When the 13 O atoms (those within 4 Å of the defect) at interstitial H (charge -1; as H on metal; nearest metals Zn at 1.7 Å, In at 1.9 Å, In at 2.9 Å, Zn at 3.1 Å and In at 3.5 Å) in amorphous oxide with a metal composition of In:Ga:Zn = 5:1:3 is calculated with r2SCAN (remark: not checked against measurements; a learned potential made the glass; usually not the lowest form at this charge; includes a lasting rearrangement of the glass; without the cell's charged background, about 0.2 eV higher per unit of positive charge), the mean O 1s ΔBE (initial state, same atoms, defective minus defect-free) is 0.05 eV.